First-principles data

Compound; Symmetry; Case; Theory; Remark; Result
tetragonal Ba₂NiO₄; I4/mmm; -; HSE06 hybrid DFT; -; "DOS near E_F (about ±0.4 eV) 0.382 states/eV per atom; Hill shear modulus 54.87 GPa; Hill Young's modulus E_H 139.2 GPa; elastic modulus C11 212.8 GPa; elastic modulus C12 74.26 GPa; elastic modulus C13 53.52 GPa"
orthorhombic WMo₂Ge₄Si₂; Fmm2; -; MACE-MPA-0 (machine-learned potential); -; atomic volume 14.9 Å³/atom
trigonal W₂CrS₄Se₂; P3m1; neutral sulfur vacancy (V_S) (site 3 of 4), 36-atom supercell, elemental reference states; r2SCAN meta-GGA; doubtful: it includes the strain energy of another functional's geometry; E_f 3.51 eV
(10-10)-oriented trigonal PtNi₅ surface; P-3m1; t_film = 6.6 Å; HSE06 hybrid DFT; -; calculated E_gap 0.00 eV
In2Ir2O7; Fd-3m; -; r2SCAN meta-GGA; -; bulk modulus K 215 GPa
tetragonal Fe₃Pt₂Ni₇; P-4m2; -; r2SCAN meta-GGA; -; "unit-cell edge length a 3.625 angstrom; cell parameter along the c axis 10.77 angstrom"
tetragonal BaSr₃Bi₂S; I4mm; -; PET-OMat-S (machine-learned potential); -; "Hill shear modulus 15.20 GPa; Hill Young's modulus E_H 38.97 GPa; highest Γ-point phonon frequency of the simulation cell 308.0 cm⁻¹; Poisson's ratio from the Hill-averaged bulk and shear moduli 0.282; longitudinal sound velocity v_l (polycrystalline) 3.142 km/s; transverse sound velocity v_t of the polycrystalline aggregate 1.732 km/s"
(110)-oriented tetragonal TaPd₂Cu surface; P4/mmm; t_film = 10.0 Å; HSE06 hybrid DFT; doubtful: it includes the strain energy of another functional's geometry; surface energy σ 1.88 J/m^2